Calculated properties

(101) Sr8Ag surface in I4/mmm, 8.4 Å film by r2SCAN => surface energy σ 0.3 J/m²
(11-20) Ti4CP2N surface in P-3m1, 4.7 Å film by HSE06 (remark: doubtful: it includes the strain energy of another functional's geometry) => surface energy σ 2.3 J/m²
(010) CsKPt2O4 surface in Amm2, 12.7 Å film by HSE06 (remark: doubtful: it includes the strain energy of another functional's geometry) => surface energy σ 0.1 J/m²
(10-10) Li3NdBi2 surface in P-3m1, 4.0 Å film by PBEsol+SOC => surface energy σ 0.8 J/m²